Simulation summary

With r²SCAN, we obtain for CaLa2YS4 (P2/m, monoclinic) a g(EF) of 0.43 per eV per atom.

With r2SCAN+rVV10, we obtain for Rb2Cr2SnSe6 (C2/m, monoclinic) an occupation n_5p per Sn atom of 2.0, an occupation n_4p per Se atom of 4.7 and an occupied Se 4p band centre relative to the VBM of -2.20 eV.

Calculations on SrAg4P2 (R-3m, rhombohedral) with r²SCAN yield a ρλ product along the least favorable axis of 188 ×10⁻¹⁶ Ω m².

With HSE, we obtain for Ba4Mn2O7 (Cmce, orthorhombic) a calculated energy band gap of 3.18 eV.

Calculations on YbCu3Mn4O12 (Im-3, cubic) with r2SCAN+U yield an occupation n_5d per Yb atom of 1.0, a normalized first moment of the occupied Yb 5d projected density of states about EF of -4.57 eV, an occupation n_4f per Yb atom of 13.2, a normalized first moment of the occupied Yb 4f projected density of states about EF of -1.74 eV, an occupation n_3d per Cu atom of 9.2 and a normalized first moment of the occupied Cu 3d projected density of states about EF of -4.31 eV.

With r²SCAN, we obtain for Hf2ZrNi4As4 (Pm) an elastic tensor component C11 of 223 GPa, an elastic tensor component C12 of 100 GPa, an elastic tensor component C13 of 99.3 GPa, an elastic tensor component C22 of 231 GPa, an elastic tensor component C23 of 111 GPa and an elastic tensor component C33 of 261 GPa.

With GW (G0W0 from r2SCAN), we obtain for Y2Se2S (Cmcm, orthorhombic) a calculated energy band gap of 1.78 eV.

Calculations on Sr2UNpS6 (P21/c, monoclinic) with HSE yield a calculated energy band gap of 2.02 eV.

With r2SCAN+rVV10, we obtain for La5YSe6 (C2/m, monoclinic) an ωp of 4.84 eV, a root-mean-square Fermi velocity of 6.25 ×10⁵ m/s, a ρ·λ of 14.1 ×10⁻¹⁶ Ω m², a minimum plasma frequency of 4.75 eV, a maximum plasma frequency of 4.94 eV and a resistivity scaling figure of merit ρλ for the best axis of 13.7 ×10⁻¹⁶ Ω m².

Calculations on CoPt2Cu (R-3m, rhombohedral) with HSE yield a calculated energy band gap of 0.00 eV.

Calculations on Ba2PtAmO6 (C2/m) with r²SCAN yield a shortest Pt–O distance of 2.00 Å, a shortest Am–O distance of 2.18 Å and a shortest Ba–O distance of 2.82 Å.

With r²SCAN, we obtain for Mg4Sn2Bi (P21/m, monoclinic) a ρλ product along the least favorable axis of 27.2 ×10⁻¹⁶ Ω m².